DFT results

Cu4ZnAl in C2/m, (010) surface, 3.5 Å film; r²SCAN; work function 4.47 eV
tetragonal BaYPt2 in No. 123, (110) surface plane, 5.0 Å thick; HSE06; work function 2.45 eV
tetragonal Ca6ZnGa in No. 139, (100) surface plane, 5.2 Å thick; r²SCAN; work function 2.95 eV
monoclinic Pd5Ag2 in No. 15, (110) surface plane, 9.0 Å thick; r²SCAN+rVV10; work function 4.74 eV
AuCu3-type UPb3 in Pm-3m, (111) surface, 10.9 Å film; r²SCAN (remark: not the ground state; doubtful); work function 3.74 eV
trigonal Ir2Rh in No. 164, (0001) surface plane, 13.2 Å thick; HSEsol; work function 5.66 eV
AuIn in P63/mmc, (10-10) surface, 14.9 Å film; HISS+SOC; work function 3.97 eV
tetragonal Rh2CoSb, (100) surface plane, 3.9 Å thick; LDA; work function 4.66 eV
Sc3Zr, (0001) surface slab, around 8 angstroms thick, outermost scandium swapped out for hafnium; PBEsol; work function 4.29 eV
Nb4Pt in C2/m, (100) surface, 13.2 Å film; SOGGA; work function 3.62 eV
Ru4Ni3, (100) film, about 8 Å thick ({221} on the underlying cubic axes), with Ir for the outermost Ru; LDA; work function 4.78 eV
Sc3Pd7 in C2/m, (100) surface, 7.0 Å film; BEEF-vdW; work function 3.84 eV
triclinic Sc8Hf2Zr in No. 2, (110) surface plane, 8.6 Å thick; r²SCAN; work function 3.09 eV
tetragonal LaCoSi3 in No. 107, (100) surface plane, 6.2 Å thick; WC; work function 3.77 eV
rhombohedral LaY2ScIn4 in No. 166, (10-10) surface plane, 7.6 Å thick; PBEsol; work function 3.32 eV
cubic TiIrCuAl in No. 216, (110) surface plane, 10.7 Å thick; vdW-DF-cx; work function 4.11 eV